Computed values

DFT-HSE06 run on N dangling bond (backed by two Si) near the interface of SiO2 on Si3N4 (model 2), 5.1 Å into the a-Si₃N₄ from interface 1 (remark: one site in one model; shallow levels aren't counted) finished: equilibrium trap charge state with EF at Ev of a-Si₃N₄ = 1 e, q at EF = E_CBM of amorphous Si₃N₄ = -1 e